Q: What does r2SCAN meta-GGA give for BaO<sub>4</sub>SrTi in No. 107?
A: The effective mass of electrons in the (001) plane is 0.47 m0.

Q: What does r2SCAN+rVV10 give for K2NaHTe in P4/mmm?
A: The effective mass of electrons in the (001) plane is 0.41 m0 and the electron mass parallel to the c-axis is 0.50 m0.

Q: What does r2SCAN+rVV10 give for Br<sub>6</sub>KNaTc in No. 163?
A: The effective mass of electrons in the (001) plane is 10 m0 and the electron mass parallel to the c-axis is 18 m0.

Task: estimate the r2SCAN+rVV10 result for Br<sub>6</sub>RuTl in No. 12.
Answer: electron effective mass at 8° from [10−1] 2.6 m0, electron effective mass at 8° from [101] 4.5 m0 and electron effective mass m<sub>e</sub>* along the b direction 5.1 m0

Q: What does r2SCAN+rVV10 give for AtBiRa<sub>2</sub> in No. 166?
A: The effective mass of electrons in the (001) plane is 0.14 m0 and the electron mass parallel to the c-axis is 0.20 m0.

Task: estimate the r2SCAN+U result for Ga2V2O7 in C2/c.
Answer: electron mass 14° off the c-axis 3.4 m0, effective mass of electrons at an angle of 14° to the normal of the (100) plane 6.1 m0 and electron effective mass m<sub>e</sub>* along the b direction 7.8 m0

Task: estimate the r2SCAN meta-GGA result for KNaMgH4 in Cmcm.
Answer: electron effective mass along a 0.50 m0, electron mass parallel to the c-axis 0.60 m0 and electron effective mass m<sub>e</sub>* along the b direction 0.68 m0

Task: estimate the r2SCAN+U+rVV10 result for Cl<sub>4</sub>CrMg in No. 15.
Answer: electron mass 5° off the c-axis 3.8 m0, electron effective mass m<sub>e</sub>* along the b direction 13 m0 and effective mass of electrons at an angle of 5° to the normal of the (100) plane 44 m0